Simulation summary

Ru (Fm-3m, no. 225), under (001)[100] shear, all other stress components relaxed | DFT (r2SCAN) | Ru–Ru distance for the most elongated Ru–Ru neighbor pair under 0% shear strain: 2.676 angstrom | Ru–Ru distance for the most elongated Ru–Ru neighbor pair under 1.4% shear strain: 2.695 angstrom | Ru–Ru distance for the most elongated Ru–Ru neighbor pair under 3.5% shear strain: 2.726 angstrom
diffusion of the pair of substitutional Cl and a vacancy on Si sites along the coincidence interface of tetragonal MoSi2(110) with N-terminated TiN(111), 4:9 coincidence cell, rotation angle 0.1°, TiN strained by 0.9% and 0.6% | RPBE (remark: the same calculation in r2SCAN missed its lab check; an idealized interface) | migration barrier along [-111]: 2.31 eV | in-plane diffusion barrier normal to [-111]: 2.31 eV | excess migration barrier over bulk for the easiest direction: 0.94 eV | migration barrier in the easiest direction minus the bulk's, plus the segregation energy: -1.93 eV
β-Si3N4(0001) with surface densities of 6.0 nm⁻² for NH2 and 6.0 nm⁻² for NH, band of the wag of NH2 bonded to Ru and Si (one mode per cell) at the reacting site after the step Ru(dmbd)(CO)3 → Ru(dmbd)(CO)2* + CO (dmbd = 2,3-dimethylbutadiene), simulation cell of 1.5 nm² | rev-vdW-DF2 (remark: such values missed their lab check in r2SCAN+rVV10; the product may have lower forms) | harmonic vibrational frequency: 935 cm-1
an SnS-type monolayer of Sn2SeTe (Sn and Se above, Sn and Te below), in a form that is relaxed from a start with the two planes slid opposite ways, and the metals close together between the chalcogens, on the polar form's lattice | DFT-PBEsol (remark: not checked against measurements) | relative energy (polar phase set to zero): 187.91 meV per 4-atom cell
the reaction Mo(N(CH3)2)4* + H* → Mo(N(CH3)2)3* + HN(CH3)2* on Mo/Si-terminated tetragonal MoSi2(110) | r2SCAN+rVV10//rev-vdW-DF2 (remark: the same calculation in rev-vdW-DF2 missed its lab check; the saddle is only one stage's, and another may be higher; DFT didn't follow the whole path) | reaction barrier referenced to the separately adsorbed reactants: 1.28 eV
NH2 adsorbed on H-terminated Ge(110), with one H on each top Ge atom, intact molecule, surface coverage 0.74 nm^-2 | r2SCAN+rVV10 (remark: at best metastable, as a reacted form is lower in r2SCAN+rVV10; a bond of the surface opens) | shortest bond length between an N atom of the adsorbate and an Ge atom of the surface: 1.86 angstrom | largest change in N-H bond length on adsorption: -0.013 angstrom
amorphous mixed oxide of indium, gallium and zinc in the atomic proportions 3:2:1, O atom (bonded to 2 In and 1 Ga at 1.83 to 2.13 Å) (the higher in coupling of 2 such), defect-free, melt-quenched sample 5 | LAK on r2SCAN geometries (remark: such values missed their lab check; a learned potential made the glass) | ¹⁷O quadrupolar coupling constant C_Q: 5.52 MHz
InP (F-43m, no. 216), ordered alloy with Be on 1 of 8 In sites, In7BeP8 (F-43m), uncharged cell, stretched in the [111] direction with all other strains free to relax | DFT-PBEsol (remark: not checked against measurements; earlier instabilities weren't tested) | ideal tensile strength σ_ideal at the first Cauchy stress maximum: 11.0 GPa | ε_eng at peak tensile stress: 20 % | Δσ_ideal/σ_ideal(pure host): -12.0 %
amorphous mixed oxide of indium, gallium and zinc in the atomic proportions 2:1:3, O atom (bonded to 2 In, 1 Ga and 1 Zn at 1.84 to 2.30 Å), defect-free, melt-quenched sample 7 | r2SCAN with semicore states (remark: such values missed their lab check; a learned potential made the glass) | ¹⁷O quadrupolar coupling constant C_Q: 2.10 MHz
α-Al2O3 (R-3c), Ga on Al's site next to interstitial Cu, charge +3, spin 1, about C1 symmetry, nucleus: O with 4 Al at 1.91 to 2.12 Å and 1 Cu at 1.92 Å, 1.92 Å from the atom with the most spin, the higher in isotropic coupling's size of 2 such | hybrid DFT (HSE06) | ¹⁷O principal hyperfine coupling constant (smallest in magnitude): -3.77 MHz | intermediate-magnitude principal value of the ¹⁷O hyperfine tensor: -3.86 MHz | principal component of A(¹⁷O) with the largest absolute value: -49.1 MHz | core spin-polarisation contribution to A_iso(¹⁷O): 11.9 MHz
tetragonal SrTiO3(001) with a TiO2 top layer, originally bare, after O-to-Cl substitution of 5.0 O per nm² at 2 Cl per replaced O, removal of one surface atom as SrCl2(g), cell area 1.21 nm² | HSE06//r2SCAN+rVV10 (remark: not checked against measurements; a rebuilt layer, which a real surface needn't reach; an upper bound) | energy required for removal at the least strongly held site found, any ligands being taken from the surface: 4.37 eV
argutite (GeO2), Cd_{Ge}, net spin moment: 2 μB for charge 0, 1 μB for charge -1 | hybrid DFT (HSE06) | trap level Et − Ev (-1/0): 0.72 eV | trap depth Ec − Et (-1/0): 3.05 eV
NiSi2 (Fm-3m, no. 225), Os_{Si}, chemical-potential range limited by precipitation of the pure elements or by vacancies forming spontaneously, without other compounds as competing phases | DFT (r2SCAN) (remark: not checked against measurements) | solution energy of Os under Ni-rich conditions, relative to bulk Os: 0.17 eV | solution energy of Os under Si-rich conditions, relative to bulk Os: 0.34 eV
one N atom on free-standing monolayer 1H-WS2 with one S vacancy in the upper face, where it lands from above | r2SCAN+rVV10 | out-of-plane height above the sheet mid-plane: 0.96 angstrom | Bader net charge Q_N: -1.19 e | atomic magnetic moment of N, integrated over the PAW sphere: 0.23 μ_B | closest N···W contact distance between guest and sheet: 2.01 angstrom | maximum atomic displacement in the sheet: 0.07 angstrom | total magnetic moment: 1 μ_B
monolayer SnS2 on a polar monolayer of α-In2Se3-type In2Te3, 2×2 on √3×√3 cells, rotated by 30°, the polar layer strained to fit, the polar layer's dipole away from SnS2, which lies on its sixfold side | optB86b-vdW (remark: not checked against measurements; rough, as the gap is nearly or fully closed) | E_VBM(SnS2) − E_VBM(polar layer): -1.378 eV | valence band maximum of SnS2 relative to the vacuum level below the polar layer: -5.932 eV | conduction band offset of SnS2 relative to the polar layer: -0.463 eV | EC of SnS2 relative to E_vac on the polar-layer side of the stack: -4.475 eV
MgO(100) slab, bare before O was replaced by 2 F at 8.5 per nm², recoil ejection of MgF4 from the surface, kick along the outward normal to the group MgF4 as a whole with ligands that it shared with its neighbours, which has 1 Mg-O and 6 F-Mg bonds to the surface and whose Mg is outermost, 1.41 nm² cell at 0 K | RPBE on r2SCAN geometries (remark: not checked against measurements; may be of another electronic state than r2SCAN's) | frozen-geometry removal energy E_rem of neutral MgF4: 15.92 eV
a Si vacancy near the interface of Al2O3 on Si(001), 1.8 Å into the Si from interface 2, the lower (001) face of Si against Al2O3, at a site bonded to 4 Si | DFT (r2SCAN) (remark: one site in one model; one charge is only metastable; the defect moves or rebonds away from this site; includes a wider rearrangement of the stack; the same calculation in HSE06 missed its lab check) | Et − Ev (+1/0), Si: -1.08 eV
substitutional Au on the Ru site in amorphous Ru46W28N26, sample mean, one value per site | DFT (r2SCAN) (remark: not checked against measurements; a learned potential made the glass; only 1 site gave a value; sites were chosen for an easy hop of the host's atom) | E_bind to an adjacent Ru vacancy (> 0 for attraction): 0.65 eV | Em (hop into adjacent Ru vacancy): 0.43 eV
InGaZnO4 (amorphous), O atom (of a hydroxyl; neighbours Ga at 1.91 Å (which has 4 O), Ga at 2.12 Å (5 O); H at 0.967 Å; 0.97 Å from the defect) at interstitial H (charge -1; as a hydroxyl; nearest metals Ga at 2.6 Å, Ga at 2.7 Å, In at 2.9 Å, Ga at 3.0 Å and Ga at 3.4 Å) | r2SCAN ΔSCF (remark: a learned potential made the glass; metals trap two of the electrons, and in HSE06 such forms are almost never as stable as charge +1; includes a lasting rearrangement of the glass; without the cell's charged background, about 0.2 eV higher per unit of positive charge) | ΔBE(O 1s) relative to the O mean in the defect-free film: 1.32 eV
Zn-for-Se substitution in a freestanding 2H-phase WSe2 monolayer | rev-vdW-DF2 (remark: not checked against measurements) | neutral-state defect formation energy relative to hcp Zn and solid Se: 3.46 eV
4H-SiC, Sc_{Si}, polytype: 4H, site: Si (k), charge: 0, electron spin: 1/2, symmetry: ~Cs | DD-PBE0 on HSE06 geometries | total spin population on the C atoms: 0.87 electrons | total spin population on the Sc atoms: 0.10 electrons | total spin population on the Si atoms: 0.03 electrons
diffusion of the pair of substitutional Sb and a vacancy on Si sites along the (110) twin boundary in MnP-type NiSi | DFT-PBEsol (remark: not checked against measurements) | migration barrier along [001]: 2.26 eV | migration barrier along [1-10]: 2.26 eV | excess migration barrier over bulk for the easiest direction: 0.68 eV | migration barrier in the easiest direction minus the bulk's, plus the segregation energy: -0.26 eV
Al4Sb3As (P-43m), H on As's site, an ordered alloy | r2SCAN+rVV10 with HSE06 band edges (remark: spin-orbit coupling matters here, and is left out) | trap level Et − Ev (0/+2): 0.50 eV | trap depth Ec − Et (0/+2): 0.92 eV
hydroxylated α-cristobalite SiO2(101) (4.9 OH/nm², single silanols), etch step (*O)SiF(CH3)2 + HCl(g) → *OH + SiClF(CH3)2(g) (HCl breaking the last Si-O back bond), in-plane cell area of 1.63 nm² | transition-state theory on HSE06-D3(BJ)//r2SCAN+rVV10 (remark: r2SCAN+rVV10 missed its lab check on barriers) | log10 of the forward rate per vacant site (s⁻¹) from the gas at a reactant partial pressure of 1 Torr and 25 °C: -13.3 | log10 of the forward rate per vacant site (s⁻¹) from the gas at a reactant partial pressure of 1 Torr and 250 °C: -6.5 | log10 of the forward rate per vacant site (s⁻¹) from the gas at a reactant partial pressure of 1 Torr and 600 °C: -2.7 | log10 of the rate constant in s⁻¹ for reaction from the adsorbed state at 25 °C: -10.2 | log10 of the rate constant in s⁻¹ for reaction from the adsorbed state at 250 °C: -0.7 | log10 of the rate constant in s⁻¹ for reaction from the adsorbed state at 600 °C: 4.4